monoclinic strontium uranium sulfide Sr₂U₃S₈ in #12 by r2SCAN+rVV10 -> bare plasma frequency ωpl 0.50 eV, square root of the mean-square Fermi velocity 1.01 ×10⁵ m/s, ρ0λ product 232 ×10⁻¹⁶ Ω m², smallest principal plasma frequency 0.06 eV, maximum plasma energy ħω_p 0.78 eV, resistivity scaling figure of merit ρλ for the best axis 108 ×10⁻¹⁶ Ω m²
monoclinic Y₆ZnTe₃Se₂ in #12 by r2SCAN+rVV10 -> bare plasma frequency ωpl 3.08 eV, square root of the mean-square Fermi velocity 5.27 ×10⁵ m/s, ρ0λ product 28.3 ×10⁻¹⁶ Ω m², smallest principal plasma frequency 2.43 eV, maximum plasma energy ħω_p 3.43 eV, resistivity scaling figure of merit ρλ for the best axis 23.1 ×10⁻¹⁶ Ω m²
tetragonal intermetallic Sc₂PtGa₈ in #123 by r2SCAN -> bare plasma frequency ωpl 5.28 eV, square root of the mean-square Fermi velocity 7.35 ×10⁵ m/s, ρ0λ product 13.8 ×10⁻¹⁶ Ω m², smallest principal plasma frequency 3.74 eV, maximum plasma energy ħω_p 5.90 eV, resistivity scaling figure of merit ρλ for the best axis 11.4 ×10⁻¹⁶ Ω m²
hexagonal intermetallic BaCa₃Ir in #194 by r2SCAN -> bare plasma frequency ωpl 2.27 eV, square root of the mean-square Fermi velocity 3.74 ×10⁵ m/s, ρ0λ product 39.6 ×10⁻¹⁶ Ω m², smallest principal plasma frequency 1.83 eV, maximum plasma energy ħω_p 2.95 eV, resistivity scaling figure of merit ρλ for the best axis 24.1 ×10⁻¹⁶ Ω m²
hexagonal intermetallic MgPt₃Ga₂ in #191 by r2SCAN -> bare plasma frequency ωpl 5.98 eV, square root of the mean-square Fermi velocity 10.3 ×10⁵ m/s, ρ0λ product 15.0 ×10⁻¹⁶ Ω m², smallest principal plasma frequency 3.48 eV, maximum plasma energy ħω_p 9.12 eV, resistivity scaling figure of merit ρλ for the best axis 6.92 ×10⁻¹⁶ Ω m²
cubic strontium nickel boride Sr₂Ni₆B in #225 by r2SCAN -> bare plasma frequency ωpl 3.41 eV, square root of the mean-square Fermi velocity 4.57 ×10⁵ m/s, ρ0λ product 22.2 ×10⁻¹⁶ Ω m²
orthorhombic scandium gold arsenide Sc₂AuAs in #63 by r2SCAN -> bare plasma frequency ωpl 3.12 eV, square root of the mean-square Fermi velocity 4.50 ×10⁵ m/s, ρ0λ product 26.1 ×10⁻¹⁶ Ω m², smallest principal plasma frequency 1.19 eV, maximum plasma energy ħω_p 4.02 eV, resistivity scaling figure of merit ρλ for the best axis 15.6 ×10⁻¹⁶ Ω m²
tetragonal La₂Pd₄GeSi₃ in #115 by r2SCAN -> bare plasma frequency ωpl 4.65 eV, square root of the mean-square Fermi velocity 5.54 ×10⁵ m/s, ρ0λ product 13.2 ×10⁻¹⁶ Ω m², smallest principal plasma frequency 2.83 eV, maximum plasma energy ħω_p 5.34 eV, resistivity scaling figure of merit ρλ for the best axis 10.2 ×10⁻¹⁶ Ω m²
GdAu2In in Fm-3m by r2SCAN -> bare plasma frequency ωpl 5.71 eV, square root of the mean-square Fermi velocity 8.17 ×10⁵ m/s, ρ0λ product 13.5 ×10⁻¹⁶ Ω m²
TiTa2Pt in Ama2 by r2SCAN -> bare plasma frequency ωpl 3.44 eV, square root of the mean-square Fermi velocity 4.06 ×10⁵ m/s, ρ0λ product 17.7 ×10⁻¹⁶ Ω m², smallest principal plasma frequency 3.26 eV, maximum plasma energy ħω_p 3.57 eV, resistivity scaling figure of merit ρλ for the best axis 16.5 ×10⁻¹⁶ Ω m²
cubic intermetallic HfPdZnAl in #216 by r2SCAN -> bare plasma frequency ωpl 5.47 eV, square root of the mean-square Fermi velocity 7.87 ×10⁵ m/s, ρ0λ product 12.9 ×10⁻¹⁶ Ω m²
orthorhombic intermetallic Sr₃Ga₄ in #63 by r2SCAN -> bare plasma frequency ωpl 2.81 eV, square root of the mean-square Fermi velocity 3.94 ×10⁵ m/s, ρ0λ product 25.6 ×10⁻¹⁶ Ω m², smallest principal plasma frequency 1.60 eV, maximum plasma energy ħω_p 3.80 eV, resistivity scaling figure of merit ρλ for the best axis 15.2 ×10⁻¹⁶ Ω m²
orthorhombic intermetallic Ti₅Fe₆Al in #71 by r2SCAN -> bare plasma frequency ωpl 3.29 eV, square root of the mean-square Fermi velocity 4.60 ×10⁵ m/s, ρ0λ product 21.4 ×10⁻¹⁶ Ω m², smallest principal plasma frequency 2.90 eV, maximum plasma energy ħω_p 3.61 eV, resistivity scaling figure of merit ρλ for the best axis 17.8 ×10⁻¹⁶ Ω m²
orthorhombic intermetallic Ta₆Mo₅Ni in #71 by r2SCAN -> bare plasma frequency ωpl 4.09 eV, square root of the mean-square Fermi velocity 4.40 ×10⁵ m/s, ρ0λ product 14.6 ×10⁻¹⁶ Ω m², smallest principal plasma frequency 3.96 eV, maximum plasma energy ħω_p 4.31 eV, resistivity scaling figure of merit ρλ for the best axis 13.9 ×10⁻¹⁶ Ω m²
rhombohedral intermetallic Sc₃Pt₂ in #148 by r2SCAN -> bare plasma frequency ωpl 1.80 eV, square root of the mean-square Fermi velocity 1.51 ×10⁵ m/s, ρ0λ product 25.7 ×10⁻¹⁶ Ω m², smallest principal plasma frequency 1.74 eV, maximum plasma energy ħω_p 1.91 eV, resistivity scaling figure of merit ρλ for the best axis 22.6 ×10⁻¹⁶ Ω m²
monoclinic yttrium ruthenium tin silicide Y₂RuSnSi in #12 by r2SCAN -> bare plasma frequency ωpl 2.18 eV, square root of the mean-square Fermi velocity 2.75 ×10⁵ m/s, ρ0λ product 30.7 ×10⁻¹⁶ Ω m², smallest principal plasma frequency 1.62 eV, maximum plasma energy ħω_p 2.58 eV, resistivity scaling figure of merit ρλ for the best axis 22.0 ×10⁻¹⁶ Ω m²
tetragonal calcium lanthanum silicide CaLa₂Si₂ in #127 by r2SCAN -> bare plasma frequency ωpl 2.08 eV, square root of the mean-square Fermi velocity 3.67 ×10⁵ m/s, ρ0λ product 43.1 ×10⁻¹⁶ Ω m², smallest principal plasma frequency 2.07 eV, maximum plasma energy ħω_p 2.08 eV, resistivity scaling figure of merit ρλ for the best axis 41.1 ×10⁻¹⁶ Ω m²
orthorhombic intermetallic Ti₃Ga in #59 by r2SCAN -> bare plasma frequency ωpl 2.00 eV, square root of the mean-square Fermi velocity 1.92 ×10⁵ m/s, ρ0λ product 25.4 ×10⁻¹⁶ Ω m², smallest principal plasma frequency 1.84 eV, maximum plasma energy ħω_p 2.25 eV, resistivity scaling figure of merit ρλ for the best axis 19.7 ×10⁻¹⁶ Ω m²
hexagonal barium iron ruthenium oxide Ba₃Fe₂RuO₉ in #186 by r2SCAN+U -> bare plasma frequency ωpl 0.32 eV, square root of the mean-square Fermi velocity 0.45 ×10⁵ m/s, ρ0λ product 220 ×10⁻¹⁶ Ω m², smallest principal plasma frequency 0.12 eV, maximum plasma energy ħω_p 0.39 eV, resistivity scaling figure of merit ρλ for the best axis 157 ×10⁻¹⁶ Ω m²
tetragonal calcium magnesium germanide Ca₂MgGe₂ in #127 by r2SCAN -> bare plasma frequency ωpl 2.88 eV, square root of the mean-square Fermi velocity 4.29 ×10⁵ m/s, ρ0λ product 28.6 ×10⁻¹⁶ Ω m², smallest principal plasma frequency 2.77 eV, maximum plasma energy ħω_p 3.10 eV, resistivity scaling figure of merit ρλ for the best axis 19.2 ×10⁻¹⁶ Ω m²
tetragonal intermetallic CaPd₄Ga₈ in #139 by r2SCAN -> bare plasma frequency ωpl 4.70 eV, square root of the mean-square Fermi velocity 6.73 ×10⁵ m/s, ρ0λ product 15.9 ×10⁻¹⁶ Ω m², smallest principal plasma frequency 3.90 eV, maximum plasma energy ħω_p 5.05 eV, resistivity scaling figure of merit ρλ for the best axis 14.0 ×10⁻¹⁶ Ω m²
cubic yttrium ruthenium arsenide YRu₄As₁₂ in #204 by r2SCAN -> bare plasma frequency ωpl 1.61 eV, square root of the mean-square Fermi velocity 1.92 ×10⁵ m/s, ρ0λ product 43.0 ×10⁻¹⁶ Ω m²
tetragonal intermetallic V₄Mn₅Al in #123 by r2SCAN -> bare plasma frequency ωpl 4.09 eV, square root of the mean-square Fermi velocity 4.19 ×10⁵ m/s, ρ0λ product 15.2 ×10⁻¹⁶ Ω m², smallest principal plasma frequency 3.96 eV, maximum plasma energy ħω_p 4.16 eV, resistivity scaling figure of merit ρλ for the best axis 13.9 ×10⁻¹⁶ Ω m²
tetragonal intermetallic Pd₉Pt₂Zn in #123 by r2SCAN -> bare plasma frequency ωpl 4.95 eV, square root of the mean-square Fermi velocity 3.35 ×10⁵ m/s, ρ0λ product 8.78 ×10⁻¹⁶ Ω m², smallest principal plasma frequency 4.28 eV, maximum plasma energy ħω_p 5.25 eV, resistivity scaling figure of merit ρλ for the best axis 7.77 ×10⁻¹⁶ Ω m²